Computed values

compound  space group  case  functional  remark  result
tetragonal Si5C3Ge2  I-4m2  In_Si (site 3 of 3), x_In = 20%  PBEsol  -  density of states within about 0.4 eV of the Fermi energy 0.159 states/eV per atom
AuGa2  Fm-3m  (111) surface, 14.1 Å film  PBEsol+D3  -  density of states within about 0.2 eV of the Fermi energy 0.379 states/eV per atom
rhombohedral Al2NP  R3m  N_i (q = 0), 28-atom host supercell  HSE06  -  theoretical largest gap near E_F 0.691 eV; theoretical electronic gap between occupied and empty levels 0.000 eV
rhombohedral Au3Ag  R-3m  V_Au (q = 0) (site 1 of 4), Au-rich limit, 32-atom supercell  r2SCAN  -  formation energy 0.4 eV
CdMgZn2Se4  P-42m  -  PBE  -  longitudinal wave speed c_L in a polycrystal 4.072 km/s; polycrystalline shear wave velocity 2.072 km/s; Debye temperature Θ_D from the average sound velocity 233.7 K
tetragonal Y2PCl3  P4/mmm  Ge_P, 1 out of 4  PBEsol  -  substitution energy E_sub 1.3 eV
GaVC2  P63mc  -  PET-OMAD-S (machine-learned potential)  -  E_f 0.4 eV per atom
triclinic CdZnNbVO7  P1  -  PBE0  doubtful: it includes the strain energy of another functional's geometry  ΔE_mix vs. C2 CdZnV2O7 and C2 CdZnNb2O7 -10.31 meV per atom
antifluorite Li2S(110) surface  Fm-3m  d_slab = 8.1 Å  PBEsol  -  surface energy per unit area 0.6 J/m2
Cu2HfP2  P-3m1  (0001) surface, 12.1 Å film  PBE  -  vacuum work function 4.4 eV
tetragonal ReMoO6  P4mm  vanadium replacing molybdenum, 1 out of 4  PBEsol  doubtful  substitution energy E_sub 0.0 eV
monoclinic BaNCSCl  P21/m  V_S (q = 0), 30-atom host supercell  mBJ  -  theoretical largest gap near E_F 5.059 eV; theoretical electronic gap between occupied and empty levels 5.059 eV
rhombohedral ordered Cd0.75Zn0.25Te0.75Se0.25  R3m  -  RPBE  doubtful: it includes the strain energy of another functional's geometry  ΔE_mix vs. P-43m Cd3ZnTe4 and P-43m Cd3ZnSe4 10.68 meV per atom
trigonal NaSbTe2(11-20) surface  P3m1  d_slab = 15.6 Å  r2SCAN  doubtful: the cells may differ in a second way, such as a distortion that only some of them made, so their differences needn't come from the stated change  EA 4.2 eV
W3MoSi8  Immm  (010) surface, 3.9 Å film  PBEsol  -  density of states within about 0.2 eV of the Fermi energy 1.161 states/eV per atom
triclinic PtSn3P2  P1  Ge_P (site 1 of 4), x_Ge = 12.5%  PBEsol  -  density of states within about 0.4 eV of the Fermi energy 0.247 states/eV per atom
ε-TiH2(101) surface  I4/mmm  d_slab = 5.1 Å  PBE  -  vacuum work function 4.1 eV
monoclinic NiAl3  C2/m  -  WC  -  density of states within about 0.2 eV of the Fermi energy 0.466 states/eV per atom
CuPt-ordered GaAs0.5Sb0.5(11-20) surface  -  d_slab = 8.3 Å  PBE  -  EA 3.7 eV
rhombohedral ThB2C  R-3m  O_B, 1 out of 12  r2SCAN  -  density of states within about 0.4 eV of the Fermi energy 0.265 states/eV per atom
cubic Na3BiSe4  I-43m  -  HSE06+D3(BJ)  -  theoretical largest gap near E_F 1.844 eV; theoretical electronic gap between occupied and empty levels 0.860 eV
4H-SiC  P63mc  Al substituting for Si (site 1 of 2), 1 in 16  r2SCAN  -  a-axis lattice constant 3.084 Å; c-axis length 10.13 Å; average distance from the impurity site to the 4 nearest atoms 1.973 Å; relative change in volume per atom 1.036 %
cubic Li2AgSn  Fm-3m  -  optB88-vdW  -  density of states within about 0.2 eV of the Fermi energy 0.306 states/eV per atom; Fermi-surface average of v_F 10.30 10⁵ m/s
MgZnO2  R-3m  (10-10) surface, 4.3 Å film  PBEsol  -  IP 4.1 eV